Computed values

trigonal AuHg2N2Sc3 [P-3m1] was studied in r²SCAN+rVV10, for the best-conducting or the mean polarisation (remark: above a zero of ε1 at 0.77 eV that is too damped to count), where its lowest plasmon energy (best-conducting or mean polarization) equals 12.19 eV.

tetragonal CuMgSn [P4/nmm] (wavelength: 633, thickness: 10) was studied in PBEsol, for the best-conducting or the mean polarisation, where its lowest plasmon energy (best-conducting or mean polarization) equals 13.32 eV.

tetragonal CRh5RuSc2 [I4mm] was studied in r²SCAN, for the best-conducting or the mean polarisation, where its lowest plasmon energy (best-conducting or mean polarization) equals 10.02 eV.

Within r²SCAN, for the best-conducting or the mean polarisation, ReB2-type B2Os (wavelength: 208, thickness: 10) (remark: above a zero of ε1 at 1.12 eV that is too damped to count) is found to have a lowest plasmon energy (best-conducting or mean polarization) of 7.62 eV.